Simulation summary

With HSE, we obtain for LiLuS2 (I4_1/amd, tetragonal) a directional harmonic mean hole mass ⟨1/mh*⟩⁻¹ of 0.549 m_e.
With DFT-LDA, we obtain for CsNaPo (P4/nmm, tetragonal) a directional harmonic mean hole mass ⟨1/mh*⟩⁻¹ of 0.668 m_e, an arithmetic mean of the Voigt and Reuss shear moduli of 7.52 GPa, a Young's modulus E in the Hill approximation of 19.77 GPa, an elastic stiffness constant C11 of 30.95 GPa and an elastic stiffness constant C12 of 8.29 GPa.
Calculations on SSeSr6Te4 (C2/m, monoclinic) with BEEF-vdW yield a directional harmonic mean hole mass ⟨1/mh*⟩⁻¹ of 0.412 m_e.
Calculations on BiInS (C2/m, monoclinic) with rVV10 (remark: doubtful: the gap is so narrow that the bands may be inverted) yield a directional harmonic mean hole mass ⟨1/mh*⟩⁻¹ of 0.199 m_e.
Calculations on Lu2S2Te (Immm, orthorhombic) with r2SCAN+D3(BJ)-ATM+SOC yield a directional harmonic mean hole mass ⟨1/mh*⟩⁻¹ of 0.350 m_e.
With r²SCAN, we obtain for Rb2K2Zn2SiGe (Amm2) a directional harmonic mean hole mass ⟨1/mh*⟩⁻¹ of 1.161 m_e, an arithmetic mean of the Voigt and Reuss shear moduli of 8.16 GPa, a Young's modulus E in the Hill approximation of 21.23 GPa, a largest normal-mode wavenumber at the simulation cell's Brillouin-zone center of 339.8 1/cm, a Poisson's ratio (Voigt–Reuss–Hill average) of 0.301 and a longitudinal sound speed in the polycrystalline material of 3.051 km s⁻¹.
With GGA-PBEsol, we obtain for K2MnH6 (Fm-3m) (remark: doubtful) a directional harmonic mean hole mass ⟨1/mh*⟩⁻¹ of 2.909 m_e.
Calculations on Ga5InSSe5 (Cm, monoclinic) with rev-vdW-DF2 yield a directional harmonic mean hole mass ⟨1/mh*⟩⁻¹ of 0.190 m_e.
Calculations on AgCu2SSe3Ta (Cm, monoclinic) with mBJ yield a directional harmonic mean hole mass ⟨1/mh*⟩⁻¹ of 0.883 m_e.
Calculations on a two-dimensional crystal of BSe (Fmm2, orthorhombic) (1 layer) with rVV10 yield a directional harmonic mean hole mass ⟨1/mh*⟩⁻¹ of 0.216 m_e.
Calculations on AsF4N2P (Cm, monoclinic) with PBEsol+D3(BJ) (remark: doubtful) yield a directional harmonic mean hole mass ⟨1/mh*⟩⁻¹ of 3.016 m_e.
Calculations on Na2Li3SbO5 (Cm) with AM05 (remark: doubtful) yield a directional harmonic mean hole mass ⟨1/mh*⟩⁻¹ of 3.229 m_e.
Calculations on CaMnOS (Cmc2_1, orthorhombic) with r²SCAN (remark: not the ground state) yield a directional harmonic mean hole mass ⟨1/mh*⟩⁻¹ of 1.411 m_e and a highest spin moment of any atom of 4.057 Bohr magnetons.
Calculations on ordered Rb0.5Na0.5PbSb0.75As0.25 (Cm, monoclinic) with r²SCAN yield a directional harmonic mean hole mass ⟨1/mh*⟩⁻¹ of 0.394 m_e, an arithmetic mean of the Voigt and Reuss shear moduli of 11.74 GPa, a Young's modulus E in the Hill approximation of 29.82 GPa, a largest normal-mode wavenumber at the simulation cell's Brillouin-zone center of 165.2 1/cm, an enthalpy of mixing ΔH_mix from the P3m1 end members RbNaPb2As2 and RbNaPb2Sb2 of 3.816 meV per atom and a Poisson's ratio (Voigt–Reuss–Hill average) of 0.270.
With HSE, we obtain for O2Sn (I4_1/amd, tetragonal) (remark: doubtful) a directional harmonic mean hole mass ⟨1/mh*⟩⁻¹ of 3.220 m_e.
Calculations on F6FrMnRb (F-43m, cubic) with r²SCAN yield a directional harmonic mean hole mass ⟨1/mh*⟩⁻¹ of 3.685 m_e and a highest spin moment of any atom of 2.574 Bohr magnetons.
Calculations on Bi3Cd2SbSr4 (Cm, monoclinic) with r²SCAN yield a directional harmonic mean hole mass ⟨1/mh*⟩⁻¹ of 0.142 m_e and an enthalpy of mixing ΔH_mix from the Cmc21 end members Sr2CdSb2 and Sr2CdBi2 of 0.877 meV per atom.
With HSE, we obtain for K2MgS4Sn (I-42m, tetragonal) a directional harmonic mean hole mass ⟨1/mh*⟩⁻¹ of 1.014 m_e.
With r²SCAN, we obtain for AlGa5N5P (P1) a directional harmonic mean hole mass ⟨1/mh*⟩⁻¹ of 0.565 m_e, a median photon energy hν for optical transitions of 7.017 eV and an enthalpy of mixing ΔH_mix from the R3 end members Al6N5P and Ga6N5P of 4.114 meV per atom.
Calculations on BaCaCdSb2 (Cmc2_1, orthorhombic) with WC yield a directional harmonic mean hole mass ⟨1/mh*⟩⁻¹ of 0.180 m_e.
Calculations on B4P3Sb (I-42m, tetragonal) with GGA-PBEsol (remark: doubtful: it relaxed to a cell whose proportions differ from the given one's by over 8%) yield a directional harmonic mean hole mass ⟨1/mh*⟩⁻¹ of 0.274 m_e.
With GGA-PBEsol, we obtain for Br3CdClNa2 (Amm2, orthorhombic) (remark: doubtful) a directional harmonic mean hole mass ⟨1/mh*⟩⁻¹ of 1.507 m_e.
With rVV10, we obtain for GaAlSe3 (Cmc21) a directional harmonic mean hole mass ⟨1/mh*⟩⁻¹ of 0.407 m_e, an arithmetic mean of the Voigt and Reuss shear moduli of 18.00 GPa, a Young's modulus E in the Hill approximation of 46.65 GPa and a Poisson's ratio (Voigt–Reuss–Hill average) of 0.296.
Calculations on AuRbS2Se (C2/c, monoclinic) with MS0 (remark: doubtful) yield a directional harmonic mean hole mass ⟨1/mh*⟩⁻¹ of 1.382 m_e.